formula & symmetry & case & theory & remark & result \\
\hline
α-cristobalite SiO2(101) with 4.9 single silanols per nm² & - & band of the antisymmetric Hf-Cl stretch of Cl bonded to Hf (one mode per cell) at the reacting site before the step O-HfCl3* + H2S → O-HfCl2(SH)* + HCl (earlier: HfCl4 binds at O-H and loses Cl as HCl), 1.6 nm² cell & rev-vdW-DF2 & - & d_avg of the bonds involved in the stretching mode 2.373 Å \\
isolated H atom on a freestanding graphene monolayer with a single C vacancy defect & - & - & r2SCAN+rVV10 & only between two bound sites, not for getting free; leaving the opening costs more & zero-point correction to the barrier to pass through the sheet from where it lands -0.02 eV \\
InGaZnO4 (amorphous, low density, 4.75 g/cm³) & - & In atom (with a share of the trapped electrons; neighbours O at 2.21, 2.31 and 2.37 Å; nearest metal In at 3.52 Å; 2.91 Å from the defect) at interstitial H (charge -1; as a hydroxyl; nearest metals Ga at 2.4 Å, Zn at 2.7 Å, In at 2.7 Å, In at 2.9 Å and Ga at 2.9 Å) & r2SCAN ΔSCF & not checked against measurements; a learned potential made the glass; it may ionize in a larger cell; metals trap two of the electrons, and in HSE06 such forms are almost never as stable as charge +1; without the cell's charged background, about 0.2 eV higher per unit of positive charge & indium 3d core-level binding energy minus its mean value in the film without defects -1.17 eV \\
the reaction RuCl2(CO)3(g) → Ru(s) + Cl2(g) + 3 CO(g) & - & - & optB88-vdW//rev-vdW-DF2 & this method missed its lab check, putting depositions too far uphill & electronic contribution to the reaction energy 3.96 eV; ΔG_rxn (200 °C, each gas at 1 bar) 1.85 eV; ΔG_rxn (300 °C, each gas at 1 bar) 1.45 eV; ΔG_rxn (400 °C, each gas at 1 bar) 1.06 eV \\
pair of neutral Cr and As atoms in vacuum & - & lowest electronic state found, relative to the separate atoms & scalar-relativistic Hartree-Fock & not checked against measurements & pair interaction energy at an interatomic distance of 0.6 Å 715.7 eV; pair interaction energy at an interatomic distance of 0.7 Å 434.5 eV; pair interaction energy at an interatomic distance of 0.8 Å 275.6 eV; pair interaction energy at an interatomic distance of 0.9 Å 176.4 eV; pair interaction energy at an interatomic distance of 1 Å 112.7 eV; pair interaction energy at an interatomic distance of 1.1 Å 72.19 eV \\
GaAs (F-43m) with S replacing 1.56% of the As atoms (3.4×10²⁰ cm⁻³) & - & periodic array of neutral dopants, at the undoped r2SCAN lattice, no spin-orbit coupling & LAK on r2SCAN geometries & not checked against measurements & band velocity at the Fermi surface normalized to the undoped band's (corrected for the dopant array's band folding) 0.99; Bloch spectral weight of the unfolded band at the Fermi level EF 98 %; projection of the band onto S atoms at the Fermi surface 4.2 %; pre-doping band weight on the replaced atom at EF 0.6 % \\
gas-phase reaction WCl(NMe2)5 → W(NMe2)5 + Cl & - & - & ωB97M-V//PBE0-D3(BJ) & the functionals disagree widely & bond strength as the dissociation enthalpy at T = 298 K 329.6 kJ mol⁻¹; ΔG (298 K, 1 bar) 289 kJ mol⁻¹; ΔG (500 K, 1 bar) 260 kJ mol⁻¹; ΔG (700 K, 1 bar) 232 kJ mol⁻¹ \\
amorphous InGaZnO_x (In/Ga/Zn molar ratio 2/1/3) & - & interstitial H (charge 0; as H on metal; nearest metals Zn at 1.7 Å, Zn at 1.7 Å, Zn at 2.6 Å, Zn at 2.8 Å and Zn at 3.1 Å) & r2SCAN meta-GGA & not checked against measurements; a learned potential made the glass; this form is never the stable one in HSE06 & standard deviation of the full EPR spectrum due to In, Ga and H hyperfine splittings 8.3 mT; standard deviation of the full EPR spectrum due to In, Ga and H hyperfine splittings excluding the largest-contributing nucleus 5.3 mT; spin participation ratio (as a fraction of a cell of about 160 atoms) 0.091 \\
gaseous tetraisopropoxozirconium (Zr(OiPr)4) & - & C atom (bonded to 3 H and C; one of 8 alike), isolated molecule & RPBE ΔSCF on r2SCAN+rVV10 geometries & its lab check passed, but lacked some of these elements & C 1s binding energy (referenced to the vacuum level, calibrated to one measured line) 290.11 eV; shift in C 1s core ionisation energy relative to carbon attached to 4 H in CH4 gas -0.73 eV \\
[InCl(H2O)5]²⁺ complex in water & - & octahedral, singlet & ωB97M-V/SMD//B3LYP-D4 with no outer waters & - & In-Cl bond order (Wiberg) 0.75; lowest In–OH2 Wiberg bond index 0.29; maximum indium–water bond order (Wiberg) 0.30 \\
hexagonal gallium(III) nitride & - & complex formed by As incorporated on the N sublattice and an interstitial F atom, charge -1, atom: Ga with 1 F at 1.87 Å, 3 N at 2.00 to 2.02 Å and 1 As at 2.24 Å, 1.9 Å from the defect & HSE06 ΔSCF on r2SCAN geometries & such values missed their lab check, which had only other elements & change in gallium 2p binding energy from its perfect-crystal value -0.75 eV \\
rutile TiO2 & - & stress-free, space group P42/mnm, the ideal rutile cell's axes a ≤ b & PBEsol on r2SCAN+rVV10 geometries & this method missed its lab check & optical dielectric constant along the a axis 7.40; b-axis optical permittivity 7.40; optical-frequency dielectric constant for E ∥ c 8.86 \\
monoclinic HfO2(001) on amorphous SiO2 & - & O atom (bonded to 1 Si at 1.64 Å and 2 Hf at 2.15 to 2.19 Å; 2.4 Å from the defect's centre; 0.2 Å into the amorphous SiO2 from the interface) at an O vacancy (charge -1; spin moment 1 μB; 0.5 Å into the monoclinic HfO2 from the interface) in a stack & r2SCAN ΔSCF on HSE06 geometries & atoms' shifts narrowly missed their lab check; one small model of the interface; the mean of any spin-split line; includes this model's interface dipole & O 1s core-level shift relative to the mean binding energy inside the defect-free monoclinic HfO2 0.44 eV \\
SiH3(NiPr2)/NiSi(010) adsorption system, bare substrate, Pnma axes with b < a and b < c & - & coverage 0.89 per nm², intact & r2SCAN+rVV10 & not checked against measurements; the thin slab distorts; the surface is metastable, as it has a lower form & adsorption energy, defined as E(adsorbate/surface) − E(surface) − E(free adsorbate) -1.79 eV \\
polar Pca2₁ Hf0.5Zr0.5O2 containing Ga on 6.25% of cation sites together with compensating O-site vacancies on 1.56% of O sites & - & stress-free, one quasi-random Hf15Zr15Ga2O63 cell, single domain, axis 1 the long one and 3 along the polarization as counted from fluorite & DFT-LDA & not checked against measurements & elastic constant C44 73 GPa; elastic constant C55 71 GPa; elastic constant C66 111 GPa \\
Cu (111), bare & - & full inhibitor layer of 1,3-diisopropylimidazol-2-ylidene (bound by IiPr → IiPr*), 1.48 nm² cell, 1.3 molecules per nm² & r2SCAN+rVV10 & - & mean d_C-Cu at the adsorbate-surface interface 2.01 Å; average total Bader charge of the largest chemisorbed fragment of a molecule 0.04 e; change in cell dipole moment relative to the uninhibited surface, positive with the positive end outward 1.84 e Å \\
Si3N4 (silicon nitride) & P63/m, No. 176 & β-Si3N4-type structure, in biaxial tension in (11-20), equal strains in the plane, free along its normal & r2SCAN meta-GGA & not checked against measurements; in r2SCAN an instability sets in before the peak; the crystal gives way abruptly & first-peak true stress of the perfect crystal in biaxial tension 53.4 GPa; biaxial engineering strain at peak stress 20.5 % \\
dissociative electron ionization of gaseous Sr(O2CH) to rearranged O2CH⁺ + Sr + 2e⁻ & - & - & CCSD(T)//ωB97X-D3(BJ) & not checked against measurements & minimum energy thermochemically required for the reaction at 0 K 12.21 eV \\
gaseous InH(NH2) & - & name: amidohydridoindium & binary-encounter-Bethe (BEB) theory on Hartree-Fock orbitals with an ωB97M-V threshold & not checked against measurements & total electron-impact ionization cross section Q_ion(8 eV) 0.0427 Å²; total electron-impact ionization cross section Q_ion(10 eV) 0.383 Å²; total electron-impact ionization cross section Q_ion(12 eV) 0.929 Å²; total electron-impact ionization cross section Q_ion(15 eV) 1.89 Å²; total electron-impact ionization cross section Q_ion(20 eV) 3.42 Å²; total electron-impact ionization cross section Q_ion(30 eV) 5.31 Å² \\
missing oxygen atom in amorphous In-Ga oxide with an In-to-Ga atomic ratio of 1:5 & - & 180-atom sample no. 2 & DD-PBE0 & a learned potential made the glass; not checked against measurements & energy separation EC − ET for the +2/0 transition between the lowest-energy sites of the two charge states 0.55 eV \\
amorphous In-Ga oxide (In:Ga = 1:2) & - & O atom (bonded to 2 In and 2 Ga; 2.76 Å from the defect) at interstitial H (charge -1; as H on metal; nearest metals In at 1.8 Å, Ga at 1.9 Å, Ga at 3.2 Å, In at 3.3 Å and Ga at 3.7 Å) & HSE06 on r2SCAN geometries & such values missed their lab check; a learned potential made the glass; usually not the lowest form at this charge & ¹⁷O QCC (C_Q) -2.25 MHz \\
gaseous CoO & - & name: cobalt monoxide & binary-encounter-Bethe (BEB) theory on Hartree-Fock orbitals with an ωB97M-V threshold & not checked against measurements; Hartree-Fock's electronic state may differ from DFT's & total electron-impact ionization cross section Q_ion(70 eV) 4.47 Å²; total electron-impact ionization cross section Q_ion(100 eV) 4.52 Å²; total electron-impact ionization cross section Q_ion(200 eV) 3.97 Å²; total electron-impact ionization cross section Q_ion(500 eV) 2.64 Å²; total electron-impact ionization cross section Q_ion(1000 eV) 1.70 Å² \\
tetragonal polymorph of HfO2 (P42/nmc) with 6.25% of its cation sites taken by In and 6.25% by Nb & - & stress-free, one quasi-random Hf28In2Nb2O64 cell & DFT-LDA & not checked against measurements; the tetragonal cell is distorted, and is tetragonal only on average & calculated energy gap (counting any defect levels) 3.13 eV \\
reaction Al(N(CH3)2)2(iPr-amd)* → Al(N(CH3)2)(iPr-amd)* + N(CH3)2* on Al-terminated θ-CuAl2(001) & - & iPr-amd: N,N'-diisopropylacetamidinate & optB88-vdW//rev-vdW-DF2 & this method puts whole depositions too far uphill & energy of reaction with all species adsorbed separately -0.10 eV \\